Relaxed structures from a DFT study of Ti substituting for Al at the coincidence interface of NiAl(110) with Ta-terminated WC-type TaN(0001)

They can include metastable forms and reference structures, such as a clean host or a free molecule. Learned potentials proposed many of the starting structures, and made any amorphous part.

A periodic cell (Al77N60Ni78Ta80Ti), relaxed in r2SCAN with the first 66 atoms held:
296
Lattice="-8.5906 8.0993 0 -5.7271 -12.149 0 -0.0582 0.4346 23.472" pbc="T T T"
Ni -6.718 -8.091 0.208
Ni -8.602 -3.862 0.227
Ni -9.191 -7.837 0.317
Ni -6.102 -4.305 0.259
Ni -3.56 -4.176 0.258
Ni -12.082 -3.805 0.308
Ni -11.728 -0.152 0.332
Ni -0.564 -0.095 0.284
Ni -8.913 0.208 0.302
Ni -9.167 4.173 0.252
Ni -5.968 4.305 0.345
Al -4.942 -9.923 0.364
Al -4.818 -6.424 0.356
Al -10.448 -5.653 0.384
Al -2.179 -2.166 0.442
Al -10.343 -2.115 0.378
Al -7.555 -1.764 0.414
Al -1.997 1.885 0.4
Al -10.459 2.085 0.374
Al -7.443 2.376 0.408
Al -7.668 6.096 0.378
Al -4.993 -2.033 0.492
Ni -3.462 -0.178 0.512
Ni -6.156 0.343 0.475
Al -4.598 2.141 0.517
Al -7.687 -6.005 0.758
N -4.347 -6.405 20.047
N -5.057 -9.253 20.054
N -7.192 -7.238 20.104
N -9.377 -5.212 20.108
N -6.496 -4.389 20.088
N -3.619 -3.574 20.053
N -11.529 -3.186 20.069
N -8.662 -2.391 20.101
N -5.774 -1.571 20.094
N -2.891 -0.736 20.09
N -10.801 -0.348 20.075
N -7.946 0.446 20.101
N -5.075 1.257 20.11
N -2.199 2.089 20.079
N -10.095 2.502 20.054
N -7.24 3.281 20.074
N -4.354 4.089 20.077
N -9.35 5.323 20.077
N -6.504 6.116 20.08
N -8.64 8.171 20.066
Ta -6.258 -10.439 21.516
Ta -8.389 -8.433 21.543
Ta -5.473 -7.631 21.539
Ta -10.57 -6.49 21.504
Ta -4.807 -4.744 21.475
Ta -12.706 -4.4 21.525
Ta -6.971 -2.798 21.55
Ta -4.045 -1.955 21.532
Ta -12.017 -1.556 21.528
Ta -1.183 -1.141 21.531
Ta -9.159 -0.771 21.541
Ta -11.3 1.288 21.519
Ta -8.502 2.066 21.524
Ta -5.632 2.887 21.543
Ta -10.563 4.123 21.522
Ta -7.689 4.861 21.549
Ta -7.681 -5.612 21.599
Ta -9.924 -3.611 21.555
Ta -6.274 0.002 21.598
Ta -3.388 0.92 21.597
Ni -3.38 -6.103 2.345
Ni -11.93 -1.972 2.343
Ni -6.302 -10.115 2.411
Al -4.818 -8.117 2.395
Ni -11.883 -5.943 2.376
Al -4.81 -4.053 2.412
Al -13.408 -3.993 2.357
Al -1.968 -4.042 2.373
Al -10.445 -3.923 2.399
Ni -8.965 -1.929 2.431
Al -1.957 -0.013 2.428
Al -10.433 0.054 2.371
Ni -9.017 2.123 2.378
Al -7.605 4.179 2.377
Ni -9.124 6.111 2.378
Al -7.701 -8.073 2.471
Ni -6.168 -6.072 2.536
Al -7.588 -3.968 2.469
Ni -3.461 -2.011 2.512
Ni -6.227 -1.935 2.544
Al -7.605 0.13 2.451
Al -4.808 0.068 2.518
Ni -3.338 2.049 2.528
Ni -6.152 2.142 2.496
Al -4.756 4.149 2.455
Ni -9.134 -5.991 2.58
Ni -6.226 -8.038 4.449
Ni -11.936 -3.961 4.374
Ni -3.368 -3.971 4.424
Al -13.374 -1.966 4.402
Al -10.485 -1.963 4.411
Al -1.922 -1.978 4.446
Ni -11.906 0.046 4.377
Ni -0.494 0.036 4.41
Al -10.499 2.09 4.394
Ni -9.065 4.123 4.375
Al -7.63 6.14 4.405
Al -7.646 -10.071 4.487
Ni -9.1 -8.029 4.52
Al -10.54 -6.001 4.518
Al -7.65 -6.019 4.52
Al -4.752 -6.033 4.464
Ni -9.064 -3.996 4.481
Ni -6.217 -4.019 4.489
Al -7.644 -1.966 4.524
Al -4.817 -1.963 4.537
Ni -3.365 0.043 4.513
Ni -9.054 0.068 4.458
Ni -6.228 0.08 4.54
Al -7.641 2.104 4.471
Al -4.78 2.086 4.533
Ni -6.198 4.1 4.451
Al -4.75 -8.019 6.422
Ni -3.331 -5.968 6.436
Al -13.37 -3.99 6.406
Ni -11.932 -1.976 6.439
Al -10.51 0.061 6.435
Al -10.49 4.122 6.421
Al -7.619 4.096 6.445
Ni -9.047 6.126 6.442
Ni -6.184 -10.028 6.459
Al -7.636 -8.023 6.514
Ni -11.958 -6.01 6.508
Ni -6.207 -6.01 6.517
Al -10.521 -4.005 6.479
Al -7.656 -3.986 6.544
Al -4.811 -3.967 6.465
Ni -9.098 -1.979 6.502
Ni -3.339 -1.957 6.499
Al -7.67 0.052 6.545
Al -1.903 0.075 6.458
Ni -9.085 2.089 6.468
Ni -3.343 2.1 6.52
Ni -9.092 -6.024 6.565
Ni -6.24 -1.945 6.577
Al -4.779 0.065 6.561
Ni -6.221 2.053 6.556
Al -4.802 4.099 6.552
Ni -3.395 -3.936 8.383
Ni -11.914 0.07 8.419
Ni -0.475 0.076 8.4
Ni -9.021 4.077 8.396
Al -7.605 -9.989 8.527
Ni -6.132 -7.967 8.478
Al -4.749 -5.954 8.497
Ni -12.01 -4.045 8.454
Ti -13.35 -1.955 8.51
Al -10.525 -2.036 8.523
Al -1.856 -1.938 8.479
Ni -9.172 0.027 8.532
Ni -3.246 0.09 8.531
Al -10.545 2.085 8.47
Al -7.662 6.075 8.53
Ni -9.049 -8.009 8.572
Al -10.565 -6.091 8.565
Al -7.619 -5.95 8.572
Ni -9.131 -4.03 8.566
Ni -6.171 -3.919 8.576
Al -7.699 -1.969 8.588
Al -4.742 -1.888 8.559
Ni -6.238 0.06 8.615
Al -7.7 2.014 8.55
Al -4.725 2.069 8.583
Ni -6.263 4.005 8.602
Al -10.529 4.133 10.195
Ni -6.142 -9.731 10.521
Al -4.584 -7.937 10.473
Al -7.452 -7.761 10.539
Al -10.742 -4.286 10.518
Al -13.584 -4.064 10.455
Ni -11.953 -2.306 10.53
Al -10.601 -0.149 10.546
Al -1.837 0.275 10.538
Ni -5.999 -5.806 10.604
Ni -3.478 -5.76 10.621
Al -7.68 -4.016 10.574
Al -4.73 -3.61 10.57
Ni -6.378 -1.766 10.649
Al -4.643 -0.079 10.578
Al -7.832 0.21 10.59
Ni -6.029 1.887 10.617
Al -7.711 3.704 10.597
Al -4.746 4.114 10.579
Ni -9.113 -5.991 10.693
Ni -9.148 -2.11 10.674
Ni -2.902 -1.827 10.71
Ni -3.212 2.237 10.662
Ni -8.988 5.855 10.695
Ni -6.464 5.919 10.708
Ni -9.615 2.024 10.756
Ta -6.278 -10.53 12.845
Ta -12.002 -1.494 12.843
Ta -10.551 4.105 12.825
Ta -8.494 -8.457 12.903
Ta -5.637 -7.643 12.899
Ta -10.551 -6.407 12.898
Ta -7.682 -5.665 12.887
Ta -4.846 -4.871 12.92
Ta -12.63 -4.39 12.895
Ta -9.776 -3.556 12.891
Ta -6.979 -2.776 12.904
Ta -4.189 -1.993 12.871
Ta -1.239 -1.181 12.879
Ta -9.118 -0.717 12.907
Ta -6.278 0.065 12.899
Ta -3.422 0.85 12.889
Ta -11.257 1.283 12.872
Ta -8.331 2.087 12.887
Ta -5.569 2.91 12.906
Ta -7.667 4.969 12.949
N -5.082 -9.27 14.332
N -9.346 -5.203 14.349
N -3.65 -3.592 14.319
N -11.483 -3.16 14.332
N -2.932 -0.77 14.33
N -10.792 -0.341 14.345
N -2.219 2.067 14.337
N -10.056 2.481 14.318
N -9.358 5.329 14.339
N -8.637 8.146 14.336
N -7.24 -7.246 14.367
N -4.356 -6.439 14.352
N -6.505 -4.411 14.354
N -8.639 -2.357 14.359
N -5.798 -1.567 14.358
N -7.915 0.465 14.371
N -5.068 1.272 14.354
N -7.207 3.314 14.38
N -4.364 4.121 14.372
N -6.478 6.143 14.368
Ta -10.556 4.107 15.741
Ta -6.262 -10.478 15.755
Ta -8.413 -8.454 15.778
Ta -5.55 -7.646 15.767
Ta -10.552 -6.415 15.784
Ta -7.695 -5.613 15.781
Ta -4.83 -4.806 15.768
Ta -12.698 -4.388 15.765
Ta -9.836 -3.58 15.772
Ta -6.976 -2.78 15.782
Ta -4.114 -1.971 15.763
Ta -11.987 -1.56 15.754
Ta -1.252 -1.158 15.761
Ta -9.122 -0.747 15.779
Ta -6.259 0.058 15.784
Ta -3.399 0.861 15.773
Ta -11.271 1.274 15.758
Ta -8.406 2.088 15.775
Ta -5.545 2.894 15.786
Ta -7.692 4.923 15.786
N -5.067 -9.259 17.201
N -7.218 -7.233 17.221
N -4.352 -6.426 17.201
N -9.358 -5.207 17.225
N -6.505 -4.401 17.22
N -3.631 -3.584 17.199
N -11.507 -3.18 17.208
N -8.646 -2.373 17.223
N -5.782 -1.564 17.222
N -2.919 -0.751 17.213
N -10.794 -0.348 17.207
N -7.929 0.459 17.224
N -5.065 1.267 17.228
N -2.204 2.077 17.213
N -10.08 2.491 17.199
N -7.215 3.293 17.224
N -4.353 4.1 17.224
N -9.366 5.323 17.206
N -6.497 6.135 17.218
N -8.645 8.158 17.203
Ta -6.259 -10.467 18.644
Ta -5.545 -7.631 18.649
Ta -4.829 -4.796 18.637
Ta -12.704 -4.398 18.649
Ta -11.988 -1.56 18.645
Ta -11.273 1.277 18.641
Ta -10.554 4.115 18.637
Ta -8.408 -8.448 18.663
Ta -10.556 -6.428 18.659
Ta -7.693 -5.613 18.682
Ta -9.842 -3.591 18.665
Ta -6.98 -2.778 18.669
Ta -4.109 -1.958 18.656
Ta -1.246 -1.151 18.652
Ta -9.127 -0.758 18.664
Ta -6.26 0.051 18.679
Ta -3.396 0.868 18.673
Ta -8.413 2.076 18.656
Ta -5.547 2.88 18.669
Ta -7.695 4.916 18.659

A periodic cell (Al77N60Ni78Ta80Ti), relaxed in r2SCAN with the first 66 atoms held:
296
Lattice="-8.5906 8.0993 0 -5.7271 -12.149 0 -0.0582 0.4346 23.472" pbc="T T T"
Ni -6.718 -8.091 0.208
Ni -8.602 -3.862 0.227
Ni -9.191 -7.837 0.317
Ni -6.102 -4.305 0.259
Ni -3.56 -4.176 0.258
Ni -12.082 -3.805 0.308
Ni -11.728 -0.152 0.332
Ni -0.564 -0.095 0.284
Ni -8.913 0.208 0.302
Ni -9.167 4.173 0.252
Ni -5.968 4.305 0.345
Al -4.942 -9.923 0.364
Al -4.818 -6.424 0.356
Al -10.448 -5.653 0.384
Al -2.179 -2.166 0.442
Al -10.343 -2.115 0.378
Al -7.555 -1.764 0.414
Al -1.997 1.885 0.4
Al -10.459 2.085 0.374
Al -7.443 2.376 0.408
Al -7.668 6.096 0.378
Al -4.993 -2.033 0.492
Ni -3.462 -0.178 0.512
Ni -6.156 0.343 0.475
Al -4.598 2.141 0.517
Al -7.687 -6.005 0.758
N -4.347 -6.405 20.047
N -5.057 -9.253 20.054
N -7.192 -7.238 20.104
N -9.377 -5.212 20.108
N -6.496 -4.389 20.088
N -3.619 -3.574 20.053
N -11.529 -3.186 20.069
N -8.662 -2.391 20.101
N -5.774 -1.571 20.094
N -2.891 -0.736 20.09
N -10.801 -0.348 20.075
N -7.946 0.446 20.101
N -5.075 1.257 20.11
N -2.199 2.089 20.079
N -10.095 2.502 20.054
N -7.24 3.281 20.074
N -4.354 4.089 20.077
N -9.35 5.323 20.077
N -6.504 6.116 20.08
N -8.64 8.171 20.066
Ta -6.258 -10.439 21.516
Ta -8.389 -8.433 21.543
Ta -5.473 -7.631 21.539
Ta -10.57 -6.49 21.504
Ta -4.807 -4.744 21.475
Ta -12.706 -4.4 21.525
Ta -6.971 -2.798 21.55
Ta -4.045 -1.955 21.532
Ta -12.017 -1.556 21.528
Ta -1.183 -1.141 21.531
Ta -9.159 -0.771 21.541
Ta -11.3 1.288 21.519
Ta -8.502 2.066 21.524
Ta -5.632 2.887 21.543
Ta -10.563 4.123 21.522
Ta -7.689 4.861 21.549
Ta -7.681 -5.612 21.599
Ta -9.924 -3.611 21.555
Ta -6.274 0.002 21.598
Ta -3.388 0.92 21.597
Ni -11.93 -1.963 2.338
Ni -6.309 -10.098 2.402
Al -4.822 -8.106 2.392
Ni -3.383 -6.093 2.35
Ni -11.889 -5.927 2.375
Al -13.413 -3.978 2.354
Al -4.809 -4.038 2.416
Al -1.971 -4.031 2.376
Al -10.447 -3.912 2.4
Ni -8.965 -1.915 2.427
Al -1.961 0 2.425
Al -10.436 0.066 2.373
Ni -9.021 2.133 2.377
Al -7.608 4.19 2.378
Ni -9.127 6.124 2.382
Al -7.705 -8.056 2.473
Ni -6.169 -6.058 2.541
Al -7.584 -3.953 2.467
Ni -3.461 -1.997 2.512
Ni -6.224 -1.914 2.542
Al -7.606 0.145 2.451
Al -4.806 0.083 2.517
Ni -3.342 2.066 2.519
Ni -6.152 2.156 2.491
Al -4.759 4.167 2.452
Ni -9.134 -5.975 2.579
Al -4.797 -10.037 4.381
Ni -11.945 -3.928 4.375
Ni -3.367 -3.945 4.434
Al -10.486 -1.932 4.404
Ni -11.917 0.069 4.382
Ni -0.504 0.068 4.409
Al -10.501 2.113 4.399
Ni -9.071 4.147 4.378
Ni -6.198 4.132 4.446
Al -7.636 6.168 4.401
Al -7.661 -10.042 4.474
Ni -9.107 -7.995 4.518
Ni -6.233 -8.008 4.455
Al -10.542 -5.966 4.519
Al -7.657 -5.987 4.524
Al -4.752 -6.002 4.467
Ni -9.062 -3.964 4.473
Ni -6.216 -3.994 4.495
Al -1.923 -1.951 4.45
Al -7.64 -1.934 4.518
Al -4.815 -1.937 4.54
Ni -9.053 0.097 4.457
Ni -6.223 0.11 4.539
Ni -3.369 0.067 4.508
Al -7.641 2.133 4.469
Al -4.78 2.118 4.528
Ni -6.229 -9.985 6.413
Al -4.765 -7.978 6.42
Ni -3.337 -5.939 6.449
Al -13.392 -3.933 6.391
Ni -11.944 -1.922 6.389
Al -10.51 0.105 6.434
Al -7.614 4.14 6.442
Al -10.486 4.162 6.43
Al -7.658 -7.97 6.512
Ni -6.207 -5.971 6.52
Ni -11.976 -5.945 6.502
Al -10.526 -3.949 6.465
Al -7.653 -3.941 6.541
Al -4.809 -3.927 6.476
Ni -9.093 -1.928 6.49
Ni -3.331 -1.92 6.504
Al -7.665 0.1 6.541
Al -1.913 0.111 6.458
Ni -9.086 2.135 6.469
Ni -6.211 2.098 6.549
Ni -3.343 2.145 6.518
Ni -9.039 6.175 6.451
Ni -9.101 -5.963 6.579
Ni -6.24 -1.902 6.582
Al -4.774 0.104 6.559
Al -4.803 4.158 6.554
Al -4.837 -9.969 8.373
Ni -12.041 -3.934 8.417
Ni -3.38 -3.887 8.393
Ni -11.935 0.103 8.418
Ni -0.488 0.157 8.412
Ni -9.002 4.138 8.394
Al -7.611 -9.932 8.525
Ni -6.162 -7.892 8.475
Al -4.748 -5.898 8.502
Al -10.537 -1.953 8.476
Al -1.841 -1.873 8.488
Ni -9.166 0.084 8.527
Ni -3.245 0.149 8.536
Al -10.547 2.124 8.473
Al -7.653 6.158 8.546
Ni -9.052 -7.95 8.588
Al -10.591 -6.001 8.576
Al -7.636 -5.888 8.582
Ni -9.146 -3.953 8.552
Ni -6.174 -3.87 8.587
Al -7.696 -1.92 8.589
Al -4.733 -1.847 8.561
Ni -6.225 0.103 8.608
Al -7.694 2.062 8.551
Al -4.729 2.122 8.58
Ni -6.261 4.065 8.586
Al -10.496 4.198 10.197
Ni -12.118 -2.006 10.291
Ni -6.149 -9.68 10.513
Al -4.595 -7.854 10.459
Al -13.578 -3.923 10.473
Al -10.591 -0.09 10.542
Al -1.832 0.314 10.549
Al -7.478 -7.676 10.559
Ni -5.968 -5.761 10.611
Ni -3.439 -5.706 10.607
Ti -10.793 -4 10.566
Al -7.713 -4.001 10.574
Al -4.717 -3.582 10.574
Ni -6.361 -1.745 10.648
Al -4.643 -0.042 10.578
Al -7.821 0.241 10.587
Ni -6.033 1.916 10.612
Al -7.685 3.758 10.593
Al -4.777 4.149 10.589
Ni -9.277 -5.897 10.704
Ni -9.131 -2.052 10.654
Ni -2.896 -1.786 10.717
Ni -9.586 2.077 10.736
Ni -3.205 2.279 10.657
Ni -8.945 5.921 10.701
Ni -6.419 6.028 10.718
Ta -6.286 -10.525 12.845
Ta -11.966 -1.559 12.782
Ta -10.55 4.103 12.825
Ta -8.496 -8.467 12.907
Ta -5.639 -7.658 12.888
Ta -10.552 -6.417 12.922
Ta -7.682 -5.674 12.876
Ta -4.838 -4.877 12.915
Ta -12.633 -4.395 12.903
Ta -9.753 -3.583 12.936
Ta -6.961 -2.777 12.901
Ta -4.186 -1.992 12.874
Ta -1.246 -1.179 12.884
Ta -9.11 -0.731 12.906
Ta -6.276 0.062 12.901
Ta -3.427 0.849 12.895
Ta -11.253 1.276 12.867
Ta -8.33 2.086 12.884
Ta -5.564 2.901 12.914
Ta -7.666 4.968 12.957
N -5.073 -9.279 14.313
N -4.353 -6.447 14.343
N -6.498 -4.42 14.348
N -3.647 -3.596 14.317
N -11.477 -3.18 14.337
N -2.932 -0.772 14.335
N -10.788 -0.353 14.329
N -2.218 2.063 14.339
N -10.054 2.476 14.315
N -9.358 5.327 14.341
N -8.643 8.145 14.339
N -7.236 -7.252 14.36
N -9.343 -5.227 14.368
N -8.625 -2.353 14.373
N -5.794 -1.571 14.362
N -7.913 0.464 14.371
N -5.067 1.267 14.361
N -7.205 3.309 14.382
N -4.361 4.109 14.384
N -6.475 6.138 14.381
Ta -11.985 -1.566 15.739
Ta -10.555 4.102 15.74
Ta -6.258 -10.48 15.753
Ta -8.409 -8.458 15.781
Ta -5.544 -7.652 15.759
Ta -10.55 -6.423 15.794
Ta -7.69 -5.62 15.781
Ta -4.827 -4.812 15.765
Ta -12.699 -4.392 15.771
Ta -9.831 -3.586 15.782
Ta -6.973 -2.785 15.783
Ta -4.113 -1.975 15.765
Ta -1.252 -1.16 15.763
Ta -9.12 -0.75 15.778
Ta -6.259 0.054 15.786
Ta -3.398 0.858 15.776
Ta -11.269 1.265 15.752
Ta -8.406 2.084 15.774
Ta -5.544 2.889 15.791
Ta -7.691 4.919 15.79
N -5.063 -9.262 17.196
N -7.214 -7.236 17.221
N -4.35 -6.431 17.198
N -9.354 -5.211 17.23
N -6.502 -4.405 17.22
N -3.63 -3.588 17.198
N -11.507 -3.181 17.21
N -8.643 -2.375 17.227
N -5.781 -1.567 17.224
N -2.918 -0.754 17.215
N -10.795 -0.352 17.203
N -7.928 0.457 17.224
N -5.065 1.263 17.231
N -2.202 2.074 17.215
N -10.079 2.487 17.197
N -7.215 3.29 17.226
N -4.35 4.095 17.23
N -9.366 5.32 17.207
N -6.497 6.131 17.223
N -8.645 8.156 17.204
Ta -6.258 -10.468 18.643
Ta -5.543 -7.633 18.646
Ta -4.828 -4.798 18.636
Ta -11.987 -1.562 18.642
Ta -11.273 1.274 18.638
Ta -10.554 4.113 18.636
Ta -8.406 -8.45 18.664
Ta -10.555 -6.429 18.663
Ta -7.691 -5.616 18.683
Ta -12.703 -4.399 18.65
Ta -9.841 -3.593 18.667
Ta -6.979 -2.78 18.669
Ta -4.108 -1.96 18.656
Ta -1.246 -1.152 18.653
Ta -9.127 -0.759 18.663
Ta -6.26 0.049 18.68
Ta -3.395 0.866 18.674
Ta -8.413 2.074 18.656
Ta -5.547 2.878 18.672
Ta -7.695 4.914 18.66

A periodic cell (Al77N60Ni78Ta80Ti), relaxed in r2SCAN with the first 66 atoms held:
296
Lattice="-8.5906 8.0993 0 -5.7271 -12.149 0 -0.0582 0.4346 23.472" pbc="T T T"
Ni -6.718 -8.091 0.208
Ni -8.602 -3.862 0.227
Ni -9.191 -7.837 0.317
Ni -6.102 -4.305 0.259
Ni -3.56 -4.176 0.258
Ni -12.082 -3.805 0.308
Ni -11.728 -0.152 0.332
Ni -0.564 -0.095 0.284
Ni -8.913 0.208 0.302
Ni -9.167 4.173 0.252
Ni -5.968 4.305 0.345
Al -4.942 -9.923 0.364
Al -4.818 -6.424 0.356
Al -10.448 -5.653 0.384
Al -2.179 -2.166 0.442
Al -10.343 -2.115 0.378
Al -7.555 -1.764 0.414
Al -1.997 1.885 0.4
Al -10.459 2.085 0.374
Al -7.443 2.376 0.408
Al -7.668 6.096 0.378
Al -4.993 -2.033 0.492
Ni -3.462 -0.178 0.512
Ni -6.156 0.343 0.475
Al -4.598 2.141 0.517
Al -7.687 -6.005 0.758
N -4.347 -6.405 20.047
N -5.057 -9.253 20.054
N -7.192 -7.238 20.104
N -9.377 -5.212 20.108
N -6.496 -4.389 20.088
N -3.619 -3.574 20.053
N -11.529 -3.186 20.069
N -8.662 -2.391 20.101
N -5.774 -1.571 20.094
N -2.891 -0.736 20.09
N -10.801 -0.348 20.075
N -7.946 0.446 20.101
N -5.075 1.257 20.11
N -2.199 2.089 20.079
N -10.095 2.502 20.054
N -7.24 3.281 20.074
N -4.354 4.089 20.077
N -9.35 5.323 20.077
N -6.504 6.116 20.08
N -8.64 8.171 20.066
Ta -6.258 -10.439 21.516
Ta -8.389 -8.433 21.543
Ta -5.473 -7.631 21.539
Ta -10.57 -6.49 21.504
Ta -4.807 -4.744 21.475
Ta -12.706 -4.4 21.525
Ta -6.971 -2.798 21.55
Ta -4.045 -1.955 21.532
Ta -12.017 -1.556 21.528
Ta -1.183 -1.141 21.531
Ta -9.159 -0.771 21.541
Ta -11.3 1.288 21.519
Ta -8.502 2.066 21.524
Ta -5.632 2.887 21.543
Ta -10.563 4.123 21.522
Ta -7.689 4.861 21.549
Ta -7.681 -5.612 21.599
Ta -9.924 -3.611 21.555
Ta -6.274 0.002 21.598
Ta -3.388 0.92 21.597
Ni -3.376 -6.113 2.346
Ni -11.924 -1.979 2.336
Ni -6.301 -10.123 2.407
Al -4.814 -8.126 2.39
Ni -11.883 -5.95 2.378
Al -4.81 -4.064 2.412
Al -13.405 -4.001 2.358
Al -1.965 -4.048 2.373
Al -10.443 -3.933 2.399
Ni -8.961 -1.939 2.426
Al -10.429 0.044 2.368
Al -1.956 -0.022 2.431
Al -7.604 0.12 2.449
Ni -9.015 2.113 2.375
Al -7.605 4.171 2.379
Ni -9.12 6.106 2.383
Al -7.705 -8.086 2.467
Ni -6.169 -6.085 2.535
Al -7.591 -3.982 2.472
Ni -6.229 -1.951 2.541
Ni -3.461 -2.02 2.512
Al -4.811 0.055 2.518
Ni -3.343 2.033 2.526
Ni -6.155 2.132 2.494
Al -4.76 4.137 2.456
Ni -9.137 -6.004 2.579
Ni -6.222 -8.064 4.446
Ni -11.929 -3.979 4.38
Ni -3.364 -3.989 4.423
Al -13.364 -1.988 4.384
Al -10.476 -1.983 4.404
Al -1.921 -1.993 4.448
Ni -11.898 0.024 4.373
Ni -0.483 0.022 4.419
Al -10.496 2.071 4.394
Ni -9.066 4.105 4.378
Al -7.628 6.121 4.407
Al -7.647 -10.097 4.482
Ni -9.103 -8.054 4.514
Al -4.745 -6.054 4.455
Al -10.54 -6.025 4.521
Al -7.652 -6.045 4.52
Ni -9.065 -4.022 4.482
Ni -6.22 -4.045 4.488
Al -7.647 -1.991 4.523
Al -4.82 -1.987 4.535
Ni -3.372 0.021 4.514
Ni -9.049 0.051 4.454
Ni -6.235 0.054 4.541
Al -7.644 2.085 4.473
Al -4.787 2.062 4.529
Ni -6.202 4.08 4.458
Ni -6.173 -10.075 6.421
Al -4.728 -8.065 6.401
Ni -3.338 -6.004 6.438
Al -13.354 -4.021 6.409
Ni -11.902 -2.01 6.404
Al -10.501 0.033 6.431
Al -10.494 4.093 6.423
Al -7.634 -8.066 6.5
Ni -6.186 -6.059 6.501
Ni -11.964 -6.045 6.515
Al -10.51 -4.046 6.482
Al -7.657 -4.03 6.547
Al -4.814 -3.999 6.461
Ni -9.101 -2.014 6.504
Ni -3.338 -1.988 6.497
Al -7.674 0.022 6.544
Al -1.904 0.043 6.457
Ni -9.095 2.06 6.472
Ni -3.35 2.062 6.51
Al -7.628 4.065 6.454
Al -4.808 4.064 6.548
Ni -9.045 6.108 6.451
Ni -9.093 -6.069 6.569
Ni -6.25 -1.982 6.572
Al -4.787 0.03 6.559
Ni -6.225 2.022 6.557
Ni -6.093 -8.057 8.434
Ni -3.407 -3.979 8.377
Al -13.29 -2.017 8.408
Ni -11.904 0.003 8.419
Ni -0.463 0.065 8.4
Ni -9.044 4.034 8.405
Al -7.6 -10.05 8.489
Al -4.754 -6.014 8.502
Ni -11.99 -4.107 8.462
Al -10.53 -2.082 8.523
Al -1.852 -1.964 8.483
Ni -9.178 -0.022 8.535
Ni -3.251 0.049 8.522
Al -10.563 2.029 8.479
Al -7.674 6.03 8.533
Ni -9.035 -8.068 8.559
Al -10.557 -6.141 8.571
Al -7.597 -6.014 8.553
Ni -9.14 -4.076 8.584
Ni -6.169 -3.961 8.567
Al -7.698 -2.01 8.586
Al -4.746 -1.921 8.559
Ni -6.251 0.029 8.612
Al -7.711 1.982 8.55
Al -4.733 2.036 8.582
Ni -6.275 3.974 8.608
Al -10.57 4.073 10.197
Ni -6.034 -9.974 10.348
Al -13.576 -4.14 10.439
Al -4.591 -8.064 10.467
Al -10.72 -4.386 10.55
Ni -11.937 -2.36 10.533
Al -1.847 0.221 10.534
Ti -7.395 -7.972 10.558
Ni -6.048 -5.899 10.599
Ni -3.534 -5.826 10.649
Al -7.652 -4.036 10.579
Al -4.753 -3.648 10.568
Ni -6.376 -1.781 10.642
Al -10.606 -0.185 10.556
Al -4.646 -0.099 10.577
Al -7.838 0.183 10.592
Ni -6.045 1.868 10.62
Ni -3.236 2.189 10.648
Al -7.73 3.679 10.598
Al -4.728 4.108 10.575
Ni -8.943 -6.078 10.67
Ni -9.154 -2.144 10.668
Ni -2.931 -1.882 10.689
Ni -9.035 5.804 10.695
Ni -6.514 5.885 10.709
Ni -9.634 1.992 10.769
Ta -6.288 -10.494 12.797
Ta -10.548 4.11 12.829
Ta -8.523 -8.424 12.929
Ta -5.617 -7.626 12.899
Ta -10.554 -6.396 12.883
Ta -7.681 -5.649 12.903
Ta -4.847 -4.865 12.932
Ta -12.636 -4.381 12.889
Ta -9.783 -3.539 12.893
Ta -6.981 -2.776 12.908
Ta -4.185 -1.987 12.867
Ta -11.987 -1.499 12.852
Ta -1.238 -1.177 12.877
Ta -9.117 -0.717 12.912
Ta -6.278 0.065 12.9
Ta -3.425 0.863 12.888
Ta -11.252 1.28 12.882
Ta -8.332 2.086 12.891
Ta -5.58 2.913 12.906
Ta -7.671 4.972 12.945
N -5.082 -9.264 14.325
N -3.649 -3.588 14.322
N -11.486 -3.155 14.335
N -2.933 -0.763 14.326
N -2.223 2.076 14.332
N -10.055 2.484 14.324
N -9.359 5.332 14.337
N -8.642 8.159 14.316
N -7.236 -7.239 14.369
N -4.351 -6.433 14.36
N -9.35 -5.195 14.352
N -6.503 -4.402 14.366
N -8.638 -2.352 14.366
N -5.796 -1.563 14.36
N -10.787 -0.336 14.353
N -7.915 0.467 14.374
N -5.072 1.278 14.355
N -7.211 3.317 14.382
N -4.381 4.134 14.382
N -6.482 6.15 14.362
Ta -6.265 -10.472 15.741
Ta -10.555 4.111 15.743
Ta -8.416 -8.447 15.782
Ta -5.55 -7.641 15.769
Ta -10.557 -6.407 15.782
Ta -7.697 -5.607 15.787
Ta -4.829 -4.801 15.773
Ta -12.703 -4.382 15.76
Ta -9.837 -3.576 15.775
Ta -6.976 -2.775 15.786
Ta -4.114 -1.966 15.763
Ta -11.989 -1.556 15.755
Ta -1.253 -1.151 15.756
Ta -9.122 -0.744 15.783
Ta -6.259 0.061 15.785
Ta -3.4 0.867 15.771
Ta -11.27 1.277 15.763
Ta -8.407 2.091 15.777
Ta -5.548 2.899 15.787
Ta -7.694 4.928 15.785
N -5.07 -9.258 17.199
N -7.218 -7.23 17.224
N -4.352 -6.423 17.204
N -9.36 -5.203 17.227
N -6.505 -4.398 17.224
N -3.631 -3.58 17.201
N -11.51 -3.177 17.209
N -8.647 -2.37 17.226
N -5.781 -1.561 17.224
N -2.919 -0.747 17.211
N -10.795 -0.346 17.21
N -7.928 0.462 17.226
N -5.066 1.27 17.229
N -2.204 2.08 17.211
N -10.079 2.494 17.201
N -7.216 3.297 17.225
N -4.356 4.105 17.225
N -9.367 5.327 17.205
N -6.5 6.139 17.216
N -8.647 8.163 17.197
Ta -6.26 -10.465 18.641
Ta -5.545 -7.63 18.649
Ta -4.829 -4.794 18.639
Ta -12.705 -4.396 18.647
Ta -11.989 -1.559 18.645
Ta -11.273 1.278 18.643
Ta -10.554 4.117 18.637
Ta -8.408 -8.447 18.664
Ta -10.558 -6.425 18.659
Ta -7.694 -5.612 18.684
Ta -9.843 -3.59 18.666
Ta -6.981 -2.776 18.671
Ta -4.108 -1.956 18.656
Ta -1.246 -1.148 18.651
Ta -9.127 -0.757 18.665
Ta -6.26 0.053 18.68
Ta -3.396 0.87 18.672
Ta -8.413 2.078 18.657
Ta -5.548 2.882 18.67
Ta -7.695 4.918 18.658
